First-principles data

SrBi₂TiO₆ (R3), under 6 GPa pressure by TPSS (remark: doubtful) => electron effective mass 1.48 mₑ
In2Si2O7 (P21/m) by mBJ => electron effective mass 0.43 mₑ